Calculations on TaSbO4F2 [P32, trigonal] with r²SCAN (remark: with most of the surface rearranged) yield an elongation ratio of the Wulff shape of 1.02 and a flatness of the Wulff construction of 1.

With r²SCAN+rVV10, we obtain for Ba3Ag4 [C2/m, monoclinic] an elongation ratio of the Wulff shape of 1.08, a flatness of the Wulff construction of 1.1, a percentage area of the main crystallographic form in the equilibrium habit of 22 %, a surface energy weighted by Wulff facet area fractions of 0.60 J/m2 and a ΔE_f (5 nm particle) of -0.083 eV atom⁻¹.

With r²SCAN, we obtain for Fe3CoGa [Cm] an elongation ratio of the Wulff shape of 1.04, a flatness of the Wulff construction of 1.07, a surface energy weighted by Wulff facet area fractions of 2.09 J/m2, a ΔE_f (5 nm particle) of 0.081 eV atom⁻¹ and a sphericity of the Wulff shape of 0.95.

Calculations on Ta8N13 [C2/m, monoclinic] with r²SCAN yield an elongation ratio of the Wulff shape of 1.06, a flatness of the Wulff construction of 1.22, a percentage area of the main crystallographic form in the equilibrium habit of 48 %, a surface energy weighted by Wulff facet area fractions of 1.21 J/m2, a ΔE_f (5 nm particle) of -1.103 eV atom⁻¹ and a sphericity of the Wulff shape of 0.87.

With r²SCAN+rVV10, we obtain for h-ditungsten trinitride an elongation ratio of the Wulff shape of 1, a flatness of the Wulff construction of 5.77, a percentage area of the main crystallographic form in the equilibrium habit of 73 %, a surface energy weighted by Wulff facet area fractions of 0.63 J/m2, a ΔE_f (5 nm particle) of -0.151 eV atom⁻¹ and a sphericity of the Wulff shape of 0.59.

With r²SCAN+rVV10, we obtain for Y6N5 [C2/m] an elongation ratio of the Wulff shape of 1, a flatness of the Wulff construction of 1.01, a percentage area of the main crystallographic form in the equilibrium habit of 63 %, a surface energy weighted by Wulff facet area fractions of 1.31 J/m2, a ΔE_f (5 nm particle) of -1.649 eV atom⁻¹ and a sphericity of the Wulff shape of 0.82.

Calculations on Al2(B3O7)(OH) [Pnma, orthorhombic] with r²SCAN (remark: with most of the surface rearranged) yield an elongation ratio of the Wulff shape of 1.15, a flatness of the Wulff construction of 1.54, a percentage area of the main crystallographic form in the equilibrium habit of 43 %, a surface energy weighted by Wulff facet area fractions of 0.77 J/m2 and a sphericity of the Wulff shape of 0.84.

With r²SCAN, we obtain for CuOsO4 [I41md, tetragonal] (remark: with most of the surface rearranged) an elongation ratio of the Wulff shape of 1, a flatness of the Wulff construction of 1.07, a surface energy weighted by Wulff facet area fractions of 0.83 J/m2, a ΔE_f (5 nm particle) of -0.881 eV atom⁻¹ and a sphericity of the Wulff shape of 0.96.

With r²SCAN, we obtain for In7GaO12 [C2/c] an elongation ratio of the Wulff shape of 1.02, a flatness of the Wulff construction of 1.02, a percentage area of the main crystallographic form in the equilibrium habit of 52 %, a surface energy weighted by Wulff facet area fractions of 0.99 J/m2, a ΔE_f (5 nm particle) of -1.751 eV atom⁻¹ and a sphericity of the Wulff shape of 0.85.

Calculations on Cr2(CN2)3 (chromium carbodiimide) [R-3c, rhombohedral] with r²SCAN yield an elongation ratio of the Wulff shape of 2.1, a flatness of the Wulff construction of 1, a percentage area of the main crystallographic form in the equilibrium habit of 93 %, a surface energy weighted by Wulff facet area fractions of 0.74 J/m2, a ΔE_f (5 nm particle) of -0.187 eV atom⁻¹ and a sphericity of the Wulff shape of 0.75.

Calculations on Co17Ni12 [I-43m] with r²SCAN yield an elongation ratio of the Wulff shape of 1, a flatness of the Wulff construction of 1, a surface energy weighted by Wulff facet area fractions of 2.28 J/m2, a ΔE_f (5 nm particle) of 0.268 eV atom⁻¹, a sphericity of the Wulff shape of 0.97 and an A({100})/A_total from the Wulff construction of 16 %.

With r²SCAN, we obtain for Ti2CN [I41/amd, tetragonal] an elongation ratio of the Wulff shape of 1.02, a flatness of the Wulff construction of 1, a surface energy weighted by Wulff facet area fractions of 1.62 J/m2, a ΔE_f (5 nm particle) of -1.359 eV atom⁻¹ and a sphericity of the Wulff shape of 0.81.

Calculations on Th2SnO5 [P-3m1, trigonal] with r²SCAN yield an elongation ratio of the Wulff shape of 1, a flatness of the Wulff construction of 5.98, a percentage area of the main crystallographic form in the equilibrium habit of 75 %, a surface energy weighted by Wulff facet area fractions of 0.26 J/m2 and a ΔE_f (5 nm particle) of -3.373 eV atom⁻¹.

With r²SCAN, we obtain for Hf5Tl2B8 [P-6m2, hexagonal] (remark: with most of the surface rearranged) an elongation ratio of the Wulff shape of 1, a percentage area of the main crystallographic form in the equilibrium habit of 83 % and a surface energy weighted by Wulff facet area fractions of 0.62 J/m2.

Calculations on Li2Ni2B [Immm] with r²SCAN yield an elongation ratio of the Wulff shape of 1.09, a flatness of the Wulff construction of 1.51, a percentage area of the main crystallographic form in the equilibrium habit of 30 %, a surface energy weighted by Wulff facet area fractions of 1.40 J/m2, a ΔE_f (5 nm particle) of -0.028 eV atom⁻¹ and a sphericity of the Wulff shape of 0.92.

Calculations on CsAgHg2Si2Te6 [P-1] with r²SCAN+rVV10 yield an elongation ratio of the Wulff shape of 1.12, a flatness of the Wulff construction of 1.84, a percentage area of the main crystallographic form in the equilibrium habit of 39 %, a surface energy weighted by Wulff facet area fractions of 0.27 J/m2, a ΔE_f (5 nm particle) of -0.224 eV atom⁻¹ and a sphericity of the Wulff shape of 0.86.

With r²SCAN+rVV10, we obtain for K3CaY3Sc6Ni6Bi8Se3 [P3m1, trigonal] an elongation ratio of the Wulff shape of 1, a flatness of the Wulff construction of 1.83, a percentage area of the main crystallographic form in the equilibrium habit of 40 %, a surface energy weighted by Wulff facet area fractions of 0.78 J/m2 and a ΔE_f (5 nm particle) of -0.729 eV atom⁻¹.

Calculations on SnV16S24 [P-31m, trigonal] with r²SCAN yield an elongation ratio of the Wulff shape of 1, a flatness of the Wulff construction of 4.26, a percentage area of the main crystallographic form in the equilibrium habit of 70 %, a surface energy weighted by Wulff facet area fractions of 0.45 J/m2 and a ΔE_f (5 nm particle) of -1.062 eV atom⁻¹.

Calculations on Nd4TeSe5 [P21/m] with r²SCAN+rVV10 yield an elongation ratio of the Wulff shape of 1.01, a flatness of the Wulff construction of 1.11, a percentage area of the main crystallographic form in the equilibrium habit of 25 %, a surface energy weighted by Wulff facet area fractions of 0.78 J/m2, a ΔE_f (5 nm particle) of -1.976 eV atom⁻¹ and a sphericity of the Wulff shape of 0.93.

With r²SCAN, we obtain for YNiO3 [Pnma] an elongation ratio of the Wulff shape of 1.04, a flatness of the Wulff construction of 1, a surface energy weighted by Wulff facet area fractions of 1.49 J/m2, a ΔE_f (5 nm particle) of -2.397 eV atom⁻¹ and a sphericity of the Wulff shape of 0.93.

Calculations on Ba2OsO6 [P-3m1, trigonal] with r²SCAN yield an elongation ratio of the Wulff shape of 1, a flatness of the Wulff construction of 1.4, a percentage area of the main crystallographic form in the equilibrium habit of 49 %, a surface energy weighted by Wulff facet area fractions of 0.55 J/m2, a ΔE_f (5 nm particle) of -2.058 eV atom⁻¹ and a sphericity of the Wulff shape of 0.90.

With r²SCAN, we obtain for Ag6PtF12 [R-3] an elongation ratio of the Wulff shape of 1, a flatness of the Wulff construction of 1.27, a percentage area of the main crystallographic form in the equilibrium habit of 34 %, a surface energy weighted by Wulff facet area fractions of 0.28 J/m2, a ΔE_f (5 nm particle) of -1.322 eV atom⁻¹ and a sphericity of the Wulff shape of 0.88.

Calculations on K13Sc24S40 [R-3m, rhombohedral] with r²SCAN+rVV10 yield an elongation ratio of the Wulff shape of 1, a flatness of the Wulff construction of 1.23, a surface energy weighted by Wulff facet area fractions of 0.58 J/m2, a ΔE_f (5 nm particle) of -1.971 eV atom⁻¹ and a sphericity of the Wulff shape of 0.85.

With r²SCAN+D4, we obtain for CdGe11Te12 [P3m1, trigonal] an elongation ratio of the Wulff shape of 1.